When a Bi dopant on a Se site (site 4 of 7) in monoclinic Ta2Mo2SSe7 (space group #6) (1 in 14) is calculated with rVV10, the DOS within ~0.4 eV of E_F is 0.545 states/eV per atom.

When trigonal Mg3Sc9O2 (space group #164) is calculated with DFT (r2SCAN), the DOS within ~0.4 eV of E_F is 0.891 states/eV per atom.